Simulation summary

compound & symmetry & method & result \\
\hline
monoclinic Bi$_3$IrS$_6$ (bismuth iridium sulfide) & P2$_1$/m & r2SCAN+rVV10 & bulk modulus 41 GPa \\
monoclinic intermetallic Mg$_6$GaSn$_5$ & P2/m & r2SCAN & reflectance (450 nm) 72 %; reflectance (550 nm) 71 %; reflectance (633 nm) 70 %; reflectance (650 nm) 69 % \\
GaAl & P-1 & r2SCAN & elastic constant (C45) -0.5 GPa; elastic constant (C46) -0.4 GPa; elastic constant (C56) 4.8 GPa \\
monoclinic Tl$_2$Co$_3$Cl$_8$ (thallium cobalt chloride) & C2/m & r2SCAN+U+rVV10 & energy above hull 47 meV/atom; density 4.34 g/cm³; formation energy with spin-orbit coupling -1.029 eV/atom \\
monoclinic Ba$_5$Bi$_2$O$_2$ (barium bismuth oxide) & C2/m & r2SCAN+rVV10 & field gradient Vzz (Bi) 3.81 ×10²¹ V/m²; field gradient's asymmetry (Bi) 0.01; quadrupole coupling size (Bi) 38.9 MHz; highest NQR line (Bi) 6.48 MHz; field gradient Vzz (O) 1.06 ×10²¹ V/m²; field gradient's asymmetry (O) 0.44 \\
monoclinic C$_7$H$_4$O$_3$S & P2$_1$/c & HSE06 & calculated band gap 4.24 eV \\
Sr2Rh3Sb2 & C2/m & r2SCAN & mean Bader basin volume (Sr) 19.9 Å³; mean Bader basin volume (Rh) 24.1 Å³; mean Bader basin volume (Sb) 26.3 Å³ \\
HfNb3B4 & Pmm2 & r2SCAN & interband ε2 (3 eV) 15; interband ε2 (5 eV) 14 \\
monoclinic intermetallic Cs$_3$RbHg$_2$Sn$_2$ & Pm & r2SCAN shifted to the HSE06 gap & refractive index at long wavelengths 3.31; electronic permittivity 11.0; refractive index at 589 nm 3.68; birefringence at long wavelengths 0.820; birefringence at 589 nm 1.805; onset of direct absorption at 1 per μm 0.74 eV \\
tetragonal intermetallic Mg$_3$Ni$_2$Ag & P4/mmm & r2SCAN & shear modulus 43.1 GPa; Young's modulus 110 GPa; Poisson ratio 0.28; density 5.43 g/cm³; hydrostatic bulk modulus 84.0 GPa; universal anisotropy index 1.6 \\
orthorhombic Li$_3$Cu$_2$F$_7$ (lithium copper fluoride) & Cmc2$_1$ & HSE06 & calculated band gap 4.61 eV \\
tetragonal intermetallic ScZr$_2$Pd & I4/mmm & r2SCAN & quadrupole coupling size (Pd) 80.1 MHz; highest NQR line (Pd) 24.0 MHz \\
monoclinic TlCrGeS$_3$ & P2$_1$/m & r2SCAN & sizes of spin moments (with spin-orbit coupling, Cr) 2.77 μB; net spin moment (with spin-orbit coupling) 3.00 μB per formula unit \\
monoclinic ScVTe$_2$O$_8$ & P2$_1$/c & r2SCAN+rVV10 & bulk over shear modulus 1.45; longitudinal sound speed 4.46 km/s; transverse sound speed 2.67 km/s; mean sound speed 2.95 km/s; Debye temperature 368 K; minimum lattice thermal conductivity 0.96 W/(m K) \\
triclinic Sr$_4$Nb$_3$O$_{10}$(PO$_4$) & P1 & r2SCAN shifted to the HSE06 gap & refractive index at 589 nm (at 21° from a) 1.99; refractive index at 589 nm (at 42° from c) 2.00; refractive index at 589 nm (at 40° from b) 2.07 \\
monoclinic NaNdFeWO$_6$ & P2$_1$ & r2SCAN+U shifted to the HSE06 gap & refractive index at 589 nm (along c) 2.19; refractive index at 589 nm (along a) 2.34; refractive index at 589 nm (along b) 2.37 \\
orthorhombic intermetallic ScMgPt & Cmcm & r2SCAN & nearest neighbours (Mg–Pt) 2.77 Å; nearest neighbours (Sc–Pt) 2.78 Å \\
orthorhombic intermetallic Zr$_2$VCo$_2$ & Immm & r2SCAN & elastic constant (C44) 36.4 GPa; elastic constant (C55) 27.5 GPa; elastic constant (C66) 51.8 GPa \\
tetragonal intermetallic TiNbPd$_{14}$ & P4/mmm & r2SCAN & plasma frequency 4.02 eV; rms Fermi velocity 3.09 ×10⁵ m/s; resistivity times mean free path 12.0 ×10⁻¹⁶ Ω m²; lowest plasma frequency 3.31 eV; highest plasma frequency 4.33 eV; resistivity times mean free path along best axis 11.0 ×10⁻¹⁶ Ω m² \\
CaF2-type CoSi$_2$ & - & r2SCAN & mean Bader charge (Co) -1.13 e; mean Bader charge (Si) 0.57 e \\
tetragonal intermetallic Mg$_2$Bi & P4/nmm & r2SCAN+rVV10 & permittivity at 633 nm (ε1) 6.4; permittivity at 633 nm (ε2) 18 \\
Y2MnCoSi2 & P-4m2 & r2SCAN & states at the Fermi level 0.53 per eV per atom \\
tetragonal Ac$_2$MnScO$_6$ (actinium manganese scandium oxide) & P4/mmm & r2SCAN+U & interband ε2 (3 eV) 0.26; interband ε2 (5 eV) 0.88 \\
monoclinic intermetallic Ag$_6$Zn$_2$In & C2/c & r2SCAN & resistivity times mean free path along worst axis 12.8 ×10⁻¹⁶ Ω m² \\